Simulation summary

| Compound | Space group | System | Method | Result |
|---|---|---|---|---|
| CuMgCoO3 | P3m1 | - | r2SCAN+U | volume 11 Å^3/atom |
| Cd1 Ni1 O2 | No. 166 | start: HSE06 | spin-polarised G0W0@HSE06 (with r2SCAN+U's spin-orbit coupling added) | QP band gap Eg (G0W0/HSE06, with SOC) 2.23 eV; conduction band edge spin splitting (HSE06+G0W0 with SOC) 0.00 eV; offset of the lowest unoccupied d level above the conduction band edge from HSE06-based G₀W₀ including spin-orbit coupling 2.26 eV |
| Ti3Fe2Rh3Sn3 | Imm2 | - | r²SCAN | mass density 8.58 g/cm^3; ΔE vs. competing phases 24 meV per atom; cohesion energy 5.05 eV/atom; DOS(EF) 0.56 per eV per atom |
| C1 Ti1 V2 | No. 129 | (1 1 0) surface plane | r²SCAN | WF 4.2 eV |
| Co3 W1 | No. 187 | (21-30) surface plane | r²SCAN | surface energy per unit area 2.2 J m⁻² |
| Co1 Ga2 | No. 123 | - | r²SCAN | net magnetization 0.0 μB/atom |
| La1 N5 Sr3 W1 | No. 2 | - | r²SCAN | volume 18 Å^3/atom |
| B2 Cr1 Mo2 | No. 127 | double counting: fixed, kelvin: 600 | PBEsol+DMFT at 600 K with a fixed double counting | magnetic-ion share of the DMFT DOS at the gap edge where that share is smaller (0 if gapless or if a wide band sets the gap) 0.00 % |
| Ba1 Bi1 Fe1 Mn1 O5 | No. 129 | - | r2SCAN+U | net magnetization 0.0 μB/atom |
| Fe1 O6 Sc3 | No. 206 | - | HSE06 | volume 12 Å^3/atom |
| Ba1 Co2 Ge1 O6 | No. 139 | - | r2SCAN+U | formation energy from the elements -1.6 eV/atom |
| Cu2 Hg1 Ru1 Se4 | No. 4 | - | r2SCAN+rVV10 | volume 19 Å^3/atom |
| Cu25Al7 | Fm-3m | - | r²SCAN | mass density 7.68 g/cm^3; cohesion energy 3.98 eV/atom; DOS(EF) 0.287 per eV per atom |
| Hg1 In4 Se9 Zn2 | No. 5 | - | r2SCAN+rVV10 | shear modulus μ 19 GPa; Young's modulus 49 GPa |
| Mo2 N1 W1 | No. 12 | - | r²SCAN | formation energy from the elements -0.2 eV/atom |
| O6 S2 Sr4 | No. 4 | - | r²SCAN | calculated band-gap energy 3.4 eV |